First-principles data

crystal & space group & system & method & calculated VBM–CBM gap [eV] \\
\hline
Sn₃Cl₈ & P2₁/c & - & r²SCAN+rVV10 & 2.23 \\
ZrTiNi₄Te₆ & Pm & - & r²SCAN+rVV10 & 0.00 \\
Cu₃Ga₈Ge₄ & C2 & - & r²SCAN+rVV10 & 0.00 \\
KGeF₃ & - & (100)-oriented slab, about 14 Å thick (on the ordered crystal's own axes), with Cs for the outermost K & HISS & 4.88 \\
CsSrBi(100) surface & P4/nmm & 11.4 Å film & GGA-PBEsol & 0.60 \\
TaAlSi & - & (0001)-oriented slab, about 11 Å thick, with Ge for the outermost Al & HSE & 0.00 \\
Pt₅Cu₂Ga(100) surface & Pbam & 13.4 Å film & GGA-PBEsol & 0.00 \\
Co4InS8 & F-43m & - & HSE & 0.00 \\
KIrS₂(112̄0) surface & R3̄m & 3.7 Å film & r²SCAN & 0.00 \\
CaMnF₆ & C2/m & - & HSE & 5.60 \\
NiAlGe & F4̄3m & - & DFT-LDA & 0.00 \\
SrCoSi(100) surface & P4/nmm & 5.8 Å film & HSEsol & 0.00 \\